DFT results

an N dangling bond (backed by three Al) near the interface of Al2O3 on Al0.25Ga0.75N(0001), 1.3 Å into the Al0.25Ga0.75N from interface 2, the N face, (000-1), of Al0.25Ga0.75N against Al2O3; DFT (r2SCAN) (remark: one site in one model; shallow levels aren't counted); stable charge with the Fermi level at the VBM of Al0.25Ga0.75N 1 e; stable charge with the Fermi level at the CBM of Al0.25Ga0.75N -1 e
H interstitial near Si3N4 on both polar faces of Al0.25Ga0.75N, 5.0 Å into the amorphous Si3N4 from interface 1, the metal face, (0001), of Al0.25Ga0.75N against Si3N4, bonded to 1 N at charge +1, bonded to 1 Si at charge -1; TASK (remark: one site in one model; shallow levels aren't counted; its depth differs with its charge); stable charge with the Fermi level at the VBM of Al0.25Ga0.75N 1 e; stable charge with the Fermi level at the CBM of Al0.25Ga0.75N -1 e